formula	space group	theory	electron effective mass m* [m0]
niobium vanadium iron antimonide Nb$_3$VFe$_4$Sb$_4$	No. 215	r2SCAN meta-GGA	0.43